Relaxed structures from a DFT study of a free-standing 0.84 nm thick (100) film of Cu3Al (Pmmn); with the a axis shorter than b, 4 atomic layers

They can include metastable forms, forms that only their symmetry keeps from distorting, and reference structures, such as a clean host or a free molecule. Many lattices were held, and may come from another functional.

A film (4 Al and 12 Cu atoms), relaxed in PBEsol:
16
Lattice="4.4724 0 0 0 5.1371 0 0 0 21.3" pbc="T T F"
Al 1.509 2.569 7.437
Cu 1.494 0 7.52
Cu 3.734 1.286 7.525
Cu 3.734 3.851 7.525
Al 2.981 0 9.582
Cu 0.741 1.299 9.606
Cu 2.98 2.569 9.634
Cu 0.741 3.838 9.606
Cu 1.492 0 11.666
Cu 3.732 1.269 11.694
Al 1.492 2.569 11.718
Cu 3.732 3.868 11.694
Cu 0.738 1.282 13.775
Cu 2.979 2.569 13.78
Cu 0.738 3.855 13.775
Al 2.964 0 13.863

A film (4 Al and 12 Cu atoms), relaxed in r2SCAN:
16
Lattice="4.4724 0 0 0 5.1371 0 0 0 21.3" pbc="T T F"
Al 1.51 2.569 7.434
Cu 1.498 0 7.517
Cu 3.734 1.29 7.523
Cu 3.734 3.847 7.523
Al 2.985 0 9.582
Cu 0.738 1.298 9.599
Cu 2.972 2.569 9.644
Cu 0.738 3.839 9.599
Cu 1.501 0 11.656
Cu 3.734 1.27 11.701
Al 1.488 2.569 11.718
Cu 3.734 3.867 11.701
Cu 0.738 1.278 13.777
Cu 2.975 2.569 13.783
Cu 0.738 3.859 13.777
Al 2.962 0 13.866
